Compound  System  Theory  Lowest optical phonon at the zone centre (negative if imaginary) [cm⁻¹]
CsCl-type LaMg  (110) in-plane biaxial strain of +1%, no out-of-plane cell relaxation  PET-OMAD-S (machine-learned potential)  183.8
half-Heusler TiCoSb  P = 4 GPa  MACE-MPA-0 (machine-learned potential)  209.6